compound & system & theory & remark & d_min(Si_ads-Ru_surf) [Å] & d_min(H_ads-Ru_surf) [Å] & largest adsorption-induced change in Si-H bond length [Å] & largest adsorption-induced change in Si-N bond length [Å] \\
\hline
SiH3(NEt2) adsorbed on Ru(0001), with a quarter layer of O in hcp hollows (2×2) & coverage 0.99 × 10¹⁴ cm⁻², molecular state & r²SCAN+rVV10 & at best metastable, as a reacted form is lower in r2SCAN+rVV10 & 2.90 & 1.71 & 0.123 & -0.013 \\